Simulation summary

Crystal; System; Functional; Remark; ¹¹⁵In quadrupolar coupling constant C_Q [MHz]; Asymmetry parameter of the nuclear quadrupole interaction
amorphous InGaZnO4 of low density (4.75 g/cm³); "In atom (bonded to 5 O; 3.33 Å from the defect) at interstitial H (charge -1; as a hydroxyl; nearest metals Ga at 2.5 Å, Zn at 2.5 Å, Ga at 2.9 Å, Zn at 2.9 Å and Zn at 3.2 Å)"; r²SCAN; "such values missed their lab check, which had only other elements; a learned potential made the glass; metals trap two of the electrons, and in HSE06 such forms are almost never as stable as charge +1; includes a lasting rearrangement of the glass"; 366; 0.30